Simulation summary

formula	symmetry	case	functional	remark	result
ordered CoGe0.5Si0.5	P21/m	-	DFT (LDA)	doubtful: it includes the strain energy of another functional's geometry	formation energy -0.46 eV/atom
InTe	-	sheet	DFT-r2SCAN	-	ionisation energy 5.66 eV
Co2NiPtGe2Si2	Pmm2	(1,1) superlattice	optB88-vdW	doubtful: it includes the strain energy of another functional's geometry	formation energy -0.15 eV/atom
InGaSeS	Pm	1 + 1 superlattice	DFT-PBE	doubtful: it includes the strain energy of another functional's geometry	formation energy -0.47 eV/atom
LaYO3	P3m1	(1,1) superlattice	PET-MAD-S 1.6 (machine-learned potential)	-	average volume per atom 15.0 Å^3/atom
CoNi2Cu3	P3m1	-	DFT-PBEsol	-	average volume per atom 10.8 Å^3/atom
BaSrTi2O6	Pmm2	(1,1) superlattice	DFT-PBE	-	average volume per atom 12.8 Å^3/atom
NiBr2	-	sheet	DFT-PBE	-	largest local magnetic moment (spin contribution) 1.407 μB
CdBr2	-	sheet, two monolayers stacked with a 180° twist, bromine above deeper-lying bromine	PBE+D3	-	ionisation energy 7.18 eV
Pd	Fm-3m	-	DFT (LDA)	doubtful	electronic DOS in a window of about ±0.4 eV centered on the Fermi energy 1.600 states/eV per atom
RbNaLi2Se4	P-6m2	3 + 3 superlattice	PET-OMAD-S+D3(BJ) (machine-learned potential)	-	average volume per atom 23.4 Å^3/atom
Ti2TaNbRu4	P4/mmm	(2,2) superlattice	DFT-PBEsol	-	formation energy -0.50 eV/atom
Ti2TaNbMo4	P21/m	(2,2) superlattice	MACE-MPA-0 (machine-learned potential)	-	bulk modulus 213 GPa
RuCo4	C2/m	-	DFT-PBEsol	-	formation energy 0.12 eV/atom
MnFeNi2	I4/mmm	-	WC	-	magnetization M 1.80 μB/atom
Pt2NiPdGe4	Pm	1 + 1 superlattice	r2SCAN+rVV10	doubtful: it includes the strain energy of another functional's geometry	formation energy -0.43 eV/atom
Sr2ZrTiO6	Pmm2	-	DFT-r2SCAN	-	formation energy -3.49 eV/atom
Zn4TeSeS2	Pm	(2,2) superlattice	SevenNet-l3i5 (machine-learned potential)	-	Hill-averaged shear modulus G_H 20.54 GPa; VRH Young's modulus 55.05 GPa; ν (Hill average) 0.340; longitudinal sound speed in the polycrystalline material 4.236 km/s; polycrystalline transverse sound velocity 2.086 km/s; Debye temperature from elastic constants 243.8 K
Bi2Te3	-	sheet, two monolayers stacked with a 180° twist, tellurium above bismuth	PBE+D3(BJ)	-	theoretical direct gap E_g,dir 0.666 eV
MoReS2Te2	Cm	-	PBE+D3(BJ)	-	average distance from Te to its 3 nearest neighbors 2.737 angstrom
WTe2	-	sheet, two stacked monolayers, same orientation, tellurium over hollow sites	DFT (LDA)	-	theoretical electronic band gap 1.05 eV
V2GaP	P63/mmc	-	DFT-PBE	-	formation energy -0.41 eV/atom
Cd4S2TeSe	P-4m2	(1,1) superlattice	WC	-	effective mass of electrons 0.06 m_e
Ni3SeS	P3	3 + 3 superlattice	DFT-PBE	doubtful: it includes the strain energy of another functional's geometry	formation energy -0.27 eV/atom
AgCu3Ni2AlSn	Pmm2	(1,1) superlattice	DFT-r2SCAN	-	average volume per atom 13.3 Å^3/atom
Sn2S2SeTe	P3m1	-	optB88-vdW	-	electronic DOS in a window of about ±0.4 eV centered on the Fermi energy 0.260 states/eV per atom
Zn2PBr	-	sheet, two monolayers in the same orientation, bromine above bromine	DFT-HSE06	-	theoretical electronic band gap 0.96 eV
ordered PdGe0.5Si0.5	Pmn21	-	DFT-PBEsol	-	formation energy -0.57 eV/atom
GaTe	-	sheet	PBE+D3	-	ionisation energy 5.30 eV
CuAgPdSn	P21	(2,2) superlattice	DFT-PBEsol	-	average volume per atom 15.9 Å^3/atom
In2SeS	-	sheet, two layers, parallel, S over Se	r2SCAN+D3(BJ)	-	bilayer E_bind per unit area 0.151 J/m²
CaSrSi	Pnma	-	DFT-PBE	doubtful	effective mass of electrons 0.35 m_e